{"compound": "monoclinic hafnia", "system": "Zr dopant on a Hf site neighboring an interstitial N atom, charge +3, atom: N with 3 O at 1.40 to 1.44 Å, 1 Zr at 2.36 Å and 2 Hf at 2.82 to 2.85 Å, part of the defect", "method": "HSE06 ΔSCF on r2SCAN geometries", "remark": "such values missed their lab check", "N 1s core-level binding energy shift relative to substitutional N on the O site in charge state -1 [eV]": 9.83}
{"compound": "reactant complex (RC) of the protolysis HfCl4(g) + CH3CH2OH(g) → Hf(CH3CH2O)Cl3(g) + HCl(g)", "system": "singlet state", "method": "r2SCAN-D4//ωB97X-D3(BJ)", "remark": "not checked against measurements", "H_rel (298 K, separated reactants as zero) [kJ mol⁻¹]": -82.2}
{"compound": "gas-phase dissociative ionization e⁻ + InCl3(NHMe2) → InCl2(NHMe2) + Cl⁺ + 2 e⁻", "method": "CCSD(T)//ωB97X-D3(BJ)", "remark": "not checked against measurements", "thermochemical threshold at 0 K [eV]": 16.99}
{"compound": "gaseous TeH(NEt2)", "system": "name: (diethylamido)hydridotellurium", "method": "binary-encounter-Bethe (BEB) theory on G0W0 levels//ωB97X-D3(BJ)", "remark": "not checked against measurements", "electron-impact total ionization cross section (TICS) at 70 eV [Å²]": 20.3, "electron-impact total ionization cross section (TICS) at 100 eV [Å²]": 19.3, "electron-impact total ionization cross section (TICS) at 200 eV [Å²]": 14.8, "electron-impact total ionization cross section (TICS) at 500 eV [Å²]": 8.48, "electron-impact total ionization cross section (TICS) at 1000 eV [Å²]": 5.09}
{"compound": "wurtzite beryllia", "system": "B dopant on a Be site, M_tot = 1 μ_B at q = 0, M_tot = 0 μ_B at q = -1", "method": "r2SCAN", "remark": "one charge is never the lowest (negative U); such energies were too low in their lab check", "vertical luminescence energy for conduction-band electron capture, initial defect charge 0 [eV]": 0.05, "Franck-Condon photoionization energy for electron release from charge -1 [eV]": 5.01, "E_em^vert (h⁺ capture, initial q = -1) [eV]": 3.55, "vertical optical ionization energy, hole to the valence band, initial charge state 0 [eV]": 8.51}
{"compound": "In-Ga-Zn oxide (amorphous, 1:4:1 metal atomic ratio)", "system": "O atom (neighbours Ga at 1.83 Å (which has 5 O), Zn at 1.83 Å (4 O), Ga at 1.92 Å (3 O); 2.42 Å from the defect) at an O vacancy holding one H (charge -1; as H on metal; the missing O was bonded to 2 Ga and 1 Zn; nearest metals Ga at 1.5 Å, Ga at 1.5 Å, Zn at 2.1 Å, Zn at 3.5 Å and Zn at 3.6 Å)", "method": "HSE06 ΔSCF on r2SCAN geometries", "remark": "not checked against measurements; a learned potential made the glass; metals trap two of the electrons, and in HSE06 such forms are almost never as stable as charge +1; without the cell's charged background, about 0.2 eV higher per unit of positive charge", "E_B(O 1s) − ⟨E_B(O 1s, defect-free film)⟩ [eV]": -0.56}
{"compound": "non-crystalline Ga2O3", "system": "Ga atom (bonded to 4 O at 1.80 to 1.95 Å), defect-free, melt-quenched sample 8", "method": "r2SCAN", "remark": "such values missed their lab check; a learned potential made the glass", "NQCC C_Q for Ga-71 [MHz]": 24.3, "quadrupolar asymmetry parameter η_Q": 0.34}
{"compound": "zirconium diboride (ZrB2)", "space_group": "P6/mmm, No. 191", "system": "interstitial C atom, energetically favored site, carbon surrounded by 2 B, supplied by CH4 decomposition giving off H2", "method": "r2SCAN+rVV10 on rescaled r2SCAN geometries", "remark": "not checked against measurements", "solution energy without ZPE correction [eV]": 5.77, "ΔE_sol (with r2SCAN ZPE correction) [eV]": 5.25}
{"compound": "fluorinated anatase TiO2(101), with 5.2 terminal F and 5.2 bridging F per nm², after adsorbing 3.4 HF per nm²", "system": "periodic surface cell, 1.16 nm² in area", "method": "r2SCAN+rVV10", "remark": "a rebuilt layer, which a real surface needn't reach", "average Bader charge on added H atoms coordinated to 1 O [e]": 0.67, "mean bonded H-O interatomic distance, added H attached to 1 O [Å]": 0.983}
{"compound": "Hf diffusion in bulk Ru", "method": "r2SCAN", "remark": "this method missed its lab check", "overall diffusion activation energy (migration plus any defect formation) [eV]": 4.86}
{"compound": "corundum (aluminum oxide)", "system": "Ru dopant on an Al site, charge +2, spin 3/2, about C3 symmetry, nucleus: Al with 6 O at 1.84 to 1.96 Å, 3.33 Å from the atom with the most spin, mean of 3 alike", "method": "r2SCAN on HSE06 geometries", "remark": "the isotropic part lacks core polarization", "isotropic component of the aluminum-27 hyperfine interaction [MHz]": 1.84, "²⁷Al anisotropic hyperfine constant b (A∥ = a + 2b) [MHz]": 0.83}
{"compound": "the reaction Ru(acac)2(CO)2* → Ru(acac)2(CO)* + CO* on Al-terminated RuAl(100) precovered with 2.5 CH3 per nm²", "system": "1.61 nm² cell, acac: acetylacetonate", "method": "RPBE//rev-vdW-DF2", "remark": "any barrier to entering the layer is left out", "E_TS relative to the gas-phase reactant [eV]": -0.62}
{"compound": "splitting of surface-bound SiH4 into adsorbed SiH3 and one hydrogen adatom on the silicon-terminated (10-12) face of NbSi2 precovered with 16.9 niobium atoms per square nanometer", "system": "slab area 1.53 × 10⁻¹⁴ cm² per cell", "method": "harmonic transition-state theory on r2SCAN+rVV10//rev-vdW-DF2", "remark": "the same calculation in rev-vdW-DF2 missed its lab check on clean surfaces' barriers; the surface itself rearranges; the layer rearranges into a lower form than its reference; an adsorbed state may be short-lived; it may split as it lands; counts from the reactant's rearranged layer; the layer is metastable", "log10 k_fwd (s⁻¹) at 200 °C": 12.8, "log10 k_fwd (s⁻¹) at 300 °C": 12.8, "log10 k_fwd (s⁻¹) at 400 °C": 12.8}
{"compound": "gallium(III) nitride (GaN)", "system": "Mn dopant on a Ga site neighboring a missing Ga atom, charge 0, spin 5/2, about Cs symmetry, nucleus: Ga with 4 N at 1.93 to 1.95 Å, 4.51 Å from the atom with the most spin, mean of 2 alike", "method": "HSE06", "remark": "may be spin-contaminated; the isotropic part lacks core polarization", "principal value of A(⁶⁹Ga) closest to zero [MHz]": -19.9, "intermediate-magnitude principal value of the ⁶⁹Ga hyperfine tensor [MHz]": -20.1, "⁶⁹Ga A-tensor eigenvalue of largest magnitude [MHz]": -20.4}
{"compound": "isolated Ag adatom at the A step of stepped Ni(111) (square microfacet)", "method": "transition-state theory on RPBE", "remark": "the same calculation in r2SCAN+rVV10 missed its lab check on barriers; only a scale, as the barrier is under 3 kT", "rate constant k(400 °C) per path for hops along the step's lower edge [s⁻¹]": 1.1e+11}
{"compound": "(101) surface of α-cristobalite SiO2 with 4.9 Q³ silanols per nm²", "system": "reaction O-H* + B(OiPr)3 → O-B(OiPr)2* + iPrOH (first ligand exchange), simulation box cross-sectional area: 1.63 nm2", "method": "HSE06-D3(BJ)//r2SCAN+rVV10", "calculated thin-slab E_g including surface states prior to reaction [eV]": 7.75, "slab HOMO energy vs. vacuum before reaction [eV]": -9.19, "E_LUMO − E_vac of the slab before reaction [eV]": -1.44, "calculated HOMO–LUMO gap of the thin slab at the TS (including surface states) [eV]": 6.40, "calculated post-reaction bandgap of the thin slab with surface states included and any volatile product desorbed [eV]": 6.87, "energy of the slab's highest occupied state with respect to vacuum after reaction and desorption of any gaseous byproduct [eV]": -7.92}
{"compound": "bare InAs(110)", "system": "reaction H2O(g) → OH* + H* (dissociative adsorption; OH goes to the In atom and H to the As atom) at two bonded surface atoms (bare In and bare As), slab model with a 1.57 nm² lateral cell", "method": "r2SCAN+rVV10", "O-In bond length of the newly formed bond in the product [Å]": 2.01, "H-As bond length of the newly formed bond in the product [Å]": 1.52}
{"compound": "the reaction SiH4* → SiH3* + H* on Si-terminated CoSi2(111) precovered with 3.4 acac per nm²", "system": "1.49 nm² cell, acac: acetylacetonate", "method": "harmonic transition-state theory on RPBE//rev-vdW-DF2", "remark": "the layer has a lower arrangement that the search missed; the surface itself rearranges; counts from the reactant's rearranged layer; the top may be too high, as its layer is in a higher form than the reactant's", "log10 of the reactive sticking coefficient at 300 °C, neglecting site blocking by the layer": -21.0}
{"compound": "cobalt (Co)", "space_group": "P63/mmc, No. 194", "system": "[0001] tensile test at a constant confining pressure of 8 GPa, other stresses relaxed, stress and strain measured from the hydrostatically compressed state", "method": "PBEsol", "transverse strain along [2-1-10] at 1% tensile strain [%]": -0.2, "transverse strain along [2-1-10] at 2.5% tensile strain [%]": -0.5, "transverse strain along [2-1-10] at 5% tensile strain [%]": -1.0, "transverse strain along [2-1-10] at 7.5% tensile strain [%]": -1.4, "transverse strain along [2-1-10] at 10% tensile strain [%]": -1.7}
{"compound": "a-In-Ga-O (cation ratio In:Ga = 2:1)", "system": "O atom (bonded to 2 In and 1 Ga; 2.68 Å from the defect) at interstitial H (charge -1; as a hydroxyl; nearest metals Ga at 2.3 Å, Ga at 2.4 Å, In at 2.6 Å, In at 2.8 Å and Ga at 3.0 Å)", "method": "r2SCAN", "remark": "not checked against measurements; a learned potential made the glass; it may ionize in a larger cell; metals trap two of the electrons, and in HSE06 such forms are almost never as stable as charge +1; includes a lasting rearrangement of the glass; without the cell's charged background, about 0.2 eV higher per unit of positive charge; with the core hole its sign may differ", "initial-state ΔBE(O 1s) vs. the O mean in the defect-free film [eV]": -0.72, "initial-state chemical shift of the O 1s XPS binding energy from the same atom's defect-free value [eV]": -0.16}
{"compound": "zinc-blende GaSb", "space_group": "F-43m", "system": "vacancy of Sb next to interstitial H, charge +2, atom: Sb with 4 Ga at 2.61 to 2.69 Å, 4.4 Å from the defect", "method": "PBEsol ΔSCF on r2SCAN geometries", "remark": "such values missed their lab check, which had only other elements; one k-point can split like atoms by about 0.3 eV", "change in antimony 3d binding energy from its perfect-crystal value [eV]": 0.44}
{"compound": "boron nitride (BN)", "space_group": "F-43m, No. 216", "system": "C dopant on a B site neighboring an interstitial H atom, charge +1, spin 1/2, about C3v symmetry, nucleus: B with 4 N at 1.54 to 1.62 Å, 2.58 Å from the atom with the most spin, mean of 6 alike", "method": "PBEsol on HSE06 geometries", "isotropic hyperfine parameter a for ¹¹B [MHz]": 3.40, "axial part b of the boron-11 hyperfine tensor (where A∥ = a + 2b) [MHz]": 1.13, "e²qQ/h for ¹¹B [MHz]": 0.75, "site spin magnetisation (Voronoi-cell integration) [electrons]": 0.006}
{"compound": "nitrided SiO2/4H-SiC (polar faces)", "system": "Si atom (bonded to 1 H at 1.71 Å and 3 C at 1.83 to 1.85 Å; bonded to the added H; 0.9 Å into the 4H-SiC from the interface at the Si face (0001) of 4H-SiC) at an O vacancy with added H (charge +1; 0.8 Å into the amorphous SiO2 from the interface at the Si face (0001) of 4H-SiC) in a stack", "method": "HSE06", "remark": "one small model of the interface; a lower structure may be missing", "ground-state intrinsic atomic orbital charge q_IAO of Si [e]": 1.06}
{"compound": "aluminum (Al)", "space_group": "Fm-3m, No. 225", "system": "Cu-F complex (substitutional Cu and off-center substitutional F on two Al sites), 108-site supercell, pair separation 3.34 Å, lattice-site separation 2.82 Å, 1 common host neighbor, F coordinated by 3 Al", "method": "PBEsol on rescaled r2SCAN geometries", "remark": "the same calculation in r2SCAN missed its lab check on indium's pairs in Cu and Ag; may include binding to the vacancy beside F; may not be converged with the k-mesh", "pair binding energy (positive when binding is favorable) [eV]": 0.029}